Calculated properties

- CsHSO4 (P21/c), (100) surface, ending in O over H: r2SCAN meta-GGA surface formation energy 0.11 J m-2
- SnV2O6 (P-31m), (0001) surface, ending in half a plane of Sn over 3 O: r2SCAN meta-GGA surface formation energy 0.60 J m-2
- Ba3Y2Cu2PtO10(11-1) surface (No. 12), O-terminated, with BaCu beneath: r2SCAN meta-GGA surface formation energy 0.91 J m-2
- Sr2ScO3F(101) surface (No. 129), terminated by O (out of ScO), with Sc (out of ScO) and OF beneath: r2SCAN meta-GGA surface formation energy 0.80 J m-2
- Bi3InMo2O12(100) surface (No. 15), O-terminated, with O and Mo beneath: r2SCAN meta-GGA surface formation energy 0.51 J m-2
- NaCl-type LaS(111) surface, terminated by half a plane of La, with S beneath: r2SCAN+rVV10 surface formation energy 1.59 J m-2
- YV6Sn6 (P6/mmm), (10-11) surface, ending in 2 Sn over 3 V: r2SCAN meta-GGA surface formation energy 1.51 J m-2
- anti-K2NiF4-type Ca4P2O(103) surface, terminated by half a plane of Ca, with P beneath: r2SCAN meta-GGA surface formation energy 0.95 J m-2
- KV4O8 (I4/m), (001) surface, ending in KV4O8 over KV4O8: r2SCAN meta-GGA surface formation energy 1.11 J m-2
- Ag3VSe2S2(010) surface (No. 35), terminated by half a plane of Ag, with S beneath: r2SCAN+rVV10 surface formation energy 0.30 J m-2
- Ta3Sb (Pm-3n), (110) surface, ending in half a plane of Sb over Ta: r2SCAN meta-GGA surface formation energy 2.08 J m-2
- L10 CoPt(100) surface, terminated by half a plane of Co, with Pt beneath: r2SCAN meta-GGA surface formation energy 2.20 J m-2
- MnSc2O4(100) surface (No. 227), terminated by half a plane of Mn, with 2 O beneath: r2SCAN+U surface formation energy 1.33 J m-2
- Ba3Si2B6O16(121) surface (No. 2), O-terminated, with O and SiB2O5 beneath: r2SCAN meta-GGA surface formation energy 0.81 J m-2
- Mo3S4(01-1) surface (No. 2), S-terminated, with S and 2 S beneath: r2SCAN meta-GGA surface formation energy 0.50 J m-2
- Mg2NbRh3(10-12) surface (No. 164), Mg2NbRh3-terminated, with Mg2NbRh3 beneath: r2SCAN meta-GGA surface formation energy 1.89 J m-2